DFT results

1. ScRuNiGa (F-43m, No. 216): r²SCAN+rVV10 formation energy -0.57 eV atom⁻¹
2. BaMg2P2O8 (P-3): r²SCAN formation energy -2.94 eV atom⁻¹
3. Rb2LiAlF6 (P-3m1): mBEEF formation energy -3.44 eV atom⁻¹
4. B2CTe (I-42d): MACE-MPA-0 (machine-learned potential) formation energy 0.51 eV atom⁻¹
5. TaNbMoP3 (R3, No. 146): PET-MAD-S 1.6 (machine-learned potential) formation energy -0.92 eV atom⁻¹
6. HfPtNiZn (F-43m, No. 216): HSE formation energy -0.72 eV atom⁻¹
7. Ag5Co (P4/mmm, No. 123): r²SCAN formation energy 0.17 eV atom⁻¹
8. K2ZnSnTe4 (I-42m, No. 121): r²SCAN formation energy -0.78 eV atom⁻¹
9. In2GaAl3P6 (P-4m2): GGA-PBEsol formation energy -0.41 eV atom⁻¹
10. CuNiSb (F-43m, No. 216): MS2 formation energy -0.13 eV atom⁻¹
11. CdTlF6 (P-1): rVV10 (remark: doubtful: it relaxed to a cell whose proportions differ from the given one's by over 8%) formation energy -1.71 eV atom⁻¹
12. AsSeCl (P2_1/m, No. 11): rev-vdW-DF2 formation energy -0.46 eV atom⁻¹
13. HfTiCo2W2 (Imm2, No. 44): HSE formation energy 0.17 eV atom⁻¹
14. As4O2Se3S (P1): HSE06+D3(BJ) formation energy -0.43 eV atom⁻¹
15. Ti2TaAl9 (Fmmm, No. 69): GGA-PBEsol formation energy -0.39 eV atom⁻¹
16. Ti2Pt2Ag2InAl (P-4m2, No. 115): LDA (remark: doubtful: it includes the strain energy of another functional's geometry) formation energy -0.53 eV atom⁻¹
17. RbKNaTaSe4 (I-4): N12 formation energy -0.95 eV atom⁻¹
18. MgTeSe4 (P2/c): vdW-DF2 formation energy -0.29 eV atom⁻¹
19. ZrCoGe2 (P4/nmm): r²SCAN+rVV10 formation energy -0.54 eV atom⁻¹
20. InGaAs2 (P3m1): AM05 (remark: doubtful: it includes the strain energy of another functional's geometry) formation energy -0.25 eV atom⁻¹
21. Sc2MgSi2 (P4/mbm): GGA-PBEsol formation energy -0.72 eV atom⁻¹
22. Mg2HgN2 (C2/m): HSE formation energy -0.21 eV atom⁻¹
23. Na2MnSnI6 (R3, No. 146): LDA formation energy -0.97 eV atom⁻¹
24. ordered CdS0.75Te0.25 (P-4m2, No. 115): GGA-PBEsol formation energy -0.55 eV atom⁻¹
25. Y4Hf3ZrP4 (C2/m): PET-OMat-S (machine-learned potential) formation energy -1.03 eV atom⁻¹
26. BaLaPd6Au4 (Immm): MACE-MPA-0 (machine-learned potential) formation energy -0.54 eV atom⁻¹
27. AlSc3Ru2 (P4/mmm, No. 123): HSE (remark: doubtful: it includes the strain energy of another functional's geometry) formation energy -0.75 eV atom⁻¹
28. Hf2ZrTe3H6 (Cm): GGA-PBEsol formation energy -0.63 eV atom⁻¹
29. Sr2ZnGa3 (Pmm2, No. 25): PET-OMAD-S (machine-learned potential) formation energy -0.44 eV atom⁻¹
30. ordered Cs0.5K0.5Br (R-3m, No. 166): r²SCAN formation energy -2.09 eV atom⁻¹
31. IrCuAl2 (P4/mmm, No. 123): HSE (remark: doubtful: it includes the strain energy of another functional's geometry) formation energy -0.70 eV atom⁻¹
32. TaNi5 (P-62m, No. 189): HSE formation energy -0.08 eV atom⁻¹